First-principles data

When trigonal Si2CGe (11-20) [No. 156] (3.5 Å thick layer) is calculated with PBE, the surface energy γ is 0.31 J m-2.
We ran PBEsol on the (100) surface of SnSiO4 [I-4] (8.0 Å film) and found that its surface energy γ is 0.39 J m-2.
We ran PBE on a (110) slab of tetrataenite (NiFe) (8.7 Å thick layer) (remark: doubtful: it includes the strain energy of another functional's geometry) and found that its surface energy γ is 2.37 J m-2.
When monoclinic Zn2CdHg3Te6 (010) [No. 8] (20.1 Å thick layer) is calculated with SevenNet-l3i5 (machine-learned potential), the surface energy γ is 0.09 J m-2.
We ran r2SCAN on rhombohedral LuScPt2Bi2 (11-20) [No. 160] (4.7 Å thick layer) (remark: doubtful: it includes the strain energy of another functional's geometry) and found that its surface energy γ is 1.05 J m-2.
We ran PET-MAD-S 1.6 (machine-learned potential) on orthorhombic Ti2ZnSi (110) [No. 47] (8.9 Å thick layer) and found that its surface energy γ is 1.84 J m-2.
When the (100) surface of Ni2Ge [Pnma] (10.3 Å film) is calculated with MACE-MPA-0 (machine-learned potential), the surface energy γ is 1.28 J m-2.
When cubic TiNiSi (110) [No. 216] (3.9 Å thick layer) is calculated with PBEsol, the surface energy γ is 2.48 J m-2.
We ran PBE on the (110) surface of NbN [I41md] (6.1 Å film) (remark: doubtful: it includes the strain energy of another functional's geometry) and found that its surface energy γ is 2.77 J m-2.
When tetragonal WNbSi4 (001) [No. 141] (12.0 Å thick layer) is calculated with PBE (remark: doubtful: it includes the strain energy of another functional's geometry), the surface energy γ is 2.23 J m-2.
We ran PBE on orthorhombic Ti3VCN (100) [No. 44] (8.1 Å thick layer) and found that its surface energy γ is 2.00 J m-2.
When trigonal ordered Ga0.5Al0.5N (11-20) [No. 156] (7.8 Å thick layer) is calculated with MACE-MPA-0+D3(BJ) (machine-learned potential), the surface energy γ is 2.25 J m-2.
We ran r2SCAN on rhombohedral NbVCO (11-20) [No. 160] (7.6 Å thick layer) and found that its surface energy γ is 2.53 J m-2.
When the (10-10) surface of InTe [P63/mmc] (7.5 Å film) is calculated with PBE, the surface energy γ is 0.21 J m-2.
When rhombohedral CoPtSi4 (11-20) [No. 166] (3.9 Å thick layer) is calculated with PET-OMat-S (machine-learned potential), the surface energy γ is 1.28 J m-2.
When orthorhombic WGeSi (001) [No. 63] (7.0 Å thick layer) is calculated with PET-MAD-S 1.6 (machine-learned potential), the surface energy γ is 1.76 J m-2.